DFT results

With r2SCAN+rVV10, we obtain for a shorted capacitor of wurtzite Al0.67Sc0.33N (0001) between Mo(110) electrodes (8 cation planes thick, ordered alloy with zigzag chains of the rarer cation, bcc Mo strained to fit the film, abrupt single-domain model, with 1 N removed and 1 O added for each outermost cation at its top interface, polarized toward the top interface, planes counted from the interface that the polarization points away from) (remark: not checked against measurements) a mean cation Bader charge in cation plane 1 of 2.18 e, a mean cation Bader charge in cation plane 2 of 2.23 e, a mean cation Bader charge in cation plane 3 of 2.23 e, a mean cation Bader charge in cation plane 4 of 2.22 e, a mean cation Bader charge in cation plane 5 of 2.22 e and a mean cation Bader charge in cation plane 6 of 2.22 e. Calculations on a shorted capacitor of wurtzite Al0.67Sc0.33N (0001) on Pt(111) and under Nb-ended NbN(111) (8 cation planes thick, ordered alloy with zigzag chains of the rarer cation, fcc Pt and rock-salt NbN strained to fit the film, abrupt single-domain model, polarized away from the top interface, planes counted from the interface that the polarization points away from) with r2SCAN+rVV10 (remark: not checked against measurements; the top electrode is strained by up to 5.0%) yield a mean cation Bader charge in cation plane 1 of 2.20 e, a mean cation Bader charge in cation plane 2 of 2.22 e, a mean cation Bader charge in cation plane 3 of 2.23 e, a mean cation Bader charge in cation plane 4 of 2.23 e, a mean cation Bader charge in cation plane 5 of 2.23 e and a mean cation Bader charge in cation plane 6 of 2.23 e. Calculations on a Pca2_1-phase Hf<sub>0.5</sub>Zr<sub>0.5</sub>O<sub>2</sub>(001) slab between two ZrN(001) contacts held at the same potential (8 cation planes thick, ordered alloy, rock-salt ZrN strained to fit the film, abrupt single-domain model, polarization counted from cubic fluorite, planes counted from the interface that the polarization points away from) with r2SCAN+rVV10 (remark: not checked against measurements) yield a mean cation Bader charge in cation plane 1 of 2.61 e, a mean cation Bader charge in cation plane 2 of 2.66 e, a mean cation Bader charge in cation plane 3 of 2.67 e, a mean cation Bader charge in cation plane 4 of 2.67 e, a mean cation Bader charge in cation plane 5 of 2.67 e and a mean cation Bader charge in cation plane 6 of 2.67 e. With r2SCAN+rVV10, we obtain for a shorted metal/ferroelectric/metal capacitor with P4mm BaTiO<sub>3</sub> (001) on SrO-ended SrRuO<sub>3</sub>(001) (bottom) and under SrO-ended SrMoO<sub>3</sub>(001) (top) (17 cation planes thick, ending in TiO2, cubic perovskite SrRuO3 and cubic perovskite SrMoO3 strained to fit the film, abrupt single-domain model, polarized away from the top interface, reached by spontaneous reversal from the opposite polarity, planes counted from the interface that the polarization points away from) (remark: not checked against measurements) a mean cation Bader charge in cation plane 1 of 2.29 e, a mean cation Bader charge in cation plane 2 of 1.56 e, a mean cation Bader charge in cation plane 3 of 2.29 e, a mean cation Bader charge in cation plane 4 of 1.56 e, a mean cation Bader charge in cation plane 5 of 2.29 e and a mean cation Bader charge in cation plane 6 of 1.56 e. With r2SCAN+rVV10, we obtain for a shorted capacitor of polar (Pca21) Hf0.5Zr0.5O2 (001) between Pd(110) electrodes (8 cation planes thick, ordered alloy, fcc Pd strained to fit the film, abrupt single-domain model, polarization counted from cubic fluorite, polarized from bottom to top, with one O moved from the film's outermost layer into the electrode at the bottom interface, one per 79 Å², neutral cell, planes counted from the interface that the polarization points away from) (remark: not checked against measurements; an electrode reconstructed; the defect may be spread over several sites) a mean cation Bader charge in cation plane 1 of 2.57 e, a mean cation Bader charge in cation plane 2 of 2.66 e, a mean cation Bader charge in cation plane 3 of 2.67 e, a mean cation Bader charge in cation plane 4 of 2.67 e, a mean cation Bader charge in cation plane 5 of 2.67 e and a mean cation Bader charge in cation plane 6 of 2.67 e. Calculations on a shorted capacitor of monoclinic (P21/c) ZrO2 (001) between Ni(001) electrodes (8 cation planes thick, clamped to the polar phase's lattice, twofold axis a along the polar phase's long axis, fcc Ni strained to fit the film, abrupt single-domain model, planes counted from an interface, mean of both sides) with r2SCAN+rVV10 (remark: not checked against measurements) yield a mean cation Bader charge in cation plane 1 of 2.51 e, a mean cation Bader charge in cation plane 2 of 2.67 e, a mean cation Bader charge in cation plane 3 of 2.67 e and a mean cation Bader charge in cation plane 4 of 2.67 e. With r2SCAN+rVV10, we obtain for a shorted capacitor of polar (Pca21) Hf0.5Zr0.5O2 (001) between Si-ended CoSi2(001) electrodes (8 cation planes thick, ordered alloy, fluorite-type CoSi2 strained to fit the film, abrupt single-domain model, polarization counted from cubic fluorite, with 1/2 O removed and 1/2 N added for each outermost cation at its top interface, polarized toward the top interface, planes counted from the interface that the polarization points away from) (remark: not checked against measurements; the electrode is strained by up to 5.1%) a mean cation Bader charge in cation plane 1 of 2.59 e, a mean cation Bader charge in cation plane 2 of 2.67 e, a mean cation Bader charge in cation plane 3 of 2.67 e, a mean cation Bader charge in cation plane 4 of 2.67 e, a mean cation Bader charge in cation plane 5 of 2.67 e and a mean cation Bader charge in cation plane 6 of 2.67 e. Calculations on a polar tetragonal (P4mm) BaTiO<sub>3</sub>(001) slab between the (001) faces of two short-circuited iron electrodes (16 cation planes thick, ending in TiO2 below and BaO above, bcc Fe strained to fit the film, abrupt single-domain model, polarized away from the top interface, reached by spontaneous reversal from the opposite polarity, planes counted from the interface that the polarization points away from) with r2SCAN+rVV10 (remark: not checked against measurements) yield a mean cation Bader charge in cation plane 1 of 1.45 e, a mean cation Bader charge in cation plane 2 of 2.27 e, a mean cation Bader charge in cation plane 3 of 1.56 e, a mean cation Bader charge in cation plane 4 of 2.28 e, a mean cation Bader charge in cation plane 5 of 1.56 e and a mean cation Bader charge in cation plane 6 of 2.28 e. With r2SCAN+rVV10, we obtain for a shorted capacitor of wurtzite Al0.67Sc0.33N (0001) between Ir(111) electrodes (8 cation planes thick, ordered alloy with zigzag chains of the rarer cation, fcc Ir strained to fit the film, abrupt single-domain model, polarized from bottom to top, with one N moved from the film's outermost layer into the electrode at the top interface, one per 55 Å², neutral cell, planes counted from the interface that the polarization points away from) (remark: not checked against measurements) a mean cation Bader charge in cation plane 1 of 2.22 e, a mean cation Bader charge in cation plane 2 of 2.22 e, a mean cation Bader charge in cation plane 3 of 2.22 e, a mean cation Bader charge in cation plane 4 of 2.23 e, a mean cation Bader charge in cation plane 5 of 2.23 e and a mean cation Bader charge in cation plane 6 of 2.22 e. Calculations on the short-circuited ZrN(111)/wz-ZnO(0001)/ZrN(111) heterostructure with each electrode terminated by its N plane (8 cation planes thick, rock-salt ZrN strained to fit the film, abrupt single-domain model, planes counted from the interface that the polarization points away from) with r2SCAN+rVV10 (remark: not checked against measurements) yield a mean cation Bader charge in cation plane 1 of 1.30 e, a mean cation Bader charge in cation plane 2 of 1.27 e, a mean cation Bader charge in cation plane 3 of 1.27 e, a mean cation Bader charge in cation plane 4 of 1.27 e, a mean cation Bader charge in cation plane 5 of 1.27 e and a mean cation Bader charge in cation plane 6 of 1.27 e. Calculations on a polar tetragonal (P4mm) KNbO<sub>3</sub>(001) slab between the (001) faces of two short-circuited rhodium electrodes (16 cation planes thick, ending in NbO2 below and KO above, fcc Rh strained to fit the film, abrupt single-domain model, polarized toward the top interface, planes counted from the interface that the polarization points away from) with r2SCAN+rVV10 (remark: not checked against measurements) yield a mean cation Bader charge in cation plane 1 of 2.57 e, a mean cation Bader charge in cation plane 2 of 0.84 e, a mean cation Bader charge in cation plane 3 of 2.84 e, a mean cation Bader charge in cation plane 4 of 0.83 e, a mean cation Bader charge in cation plane 5 of 2.85 e and a mean cation Bader charge in cation plane 6 of 0.83 e. With r2SCAN+rVV10, we obtain for a shorted capacitor of polar (Pca21) ZrO2 (111) between Ru(0001) electrodes (6 cation planes thick, hcp Ru strained to fit the film, abrupt single-domain model, polarization counted from cubic fluorite, with 1 O removed for each outermost cation at its top interface, polarized away from the top interface, planes counted from the interface that the polarization points away from) (remark: not checked against measurements) a mean cation Bader charge in cation plane 1 of 2.13 e, a mean cation Bader charge in cation plane 2 of 2.68 e, a mean cation Bader charge in cation plane 3 of 2.68 e, a mean cation Bader charge in cation plane 4 of 2.68 e, a mean cation Bader charge in cation plane 5 of 2.68 e and a mean cation Bader charge in cation plane 6 of 2.51 e. With r2SCAN+rVV10, we obtain for the short-circuited NbN(111)/wz-Al<sub>0.86</sub>Sc<sub>0.14</sub>N(0001)/NbN(111) heterostructure with each electrode terminated by its N plane (8 cation planes thick, ordered alloy with zigzag chains of the rarer cation, rock-salt NbN strained to fit the film, single domain, planes counted from the interface that the polarization points away from) (remark: not checked against measurements; an electrode reconstructed; an interface reacted) a mean cation Bader charge in cation plane 1 of 2.32 e, a mean cation Bader charge in cation plane 2 of 2.32 e, a mean cation Bader charge in cation plane 3 of 2.32 e, a mean cation Bader charge in cation plane 4 of 2.32 e, a mean cation Bader charge in cation plane 5 of 2.32 e and a mean cation Bader charge in cation plane 6 of 2.32 e. With r2SCAN+rVV10, we obtain for a short-circuited MoN(0001)/Al<sub>0.86</sub>B<sub>0.14</sub>N(0001)/MoN(0001) capacitor with a wurtzite film and N-terminated electrodes (8 cation planes thick, ordered alloy with zigzag chains of the rarer cation, NiAs-type MoN strained to fit the film, abrupt single-domain model, planes counted from the interface that the polarization points away from) (remark: not checked against measurements; the electrode is strained by up to 6.4%; an electrode reconstructed) a mean cation Bader charge in cation plane 1 of 2.38 e, a mean cation Bader charge in cation plane 2 of 2.37 e, a mean cation Bader charge in cation plane 3 of 2.36 e, a mean cation Bader charge in cation plane 4 of 2.36 e, a mean cation Bader charge in cation plane 5 of 2.36 e and a mean cation Bader charge in cation plane 6 of 2.36 e.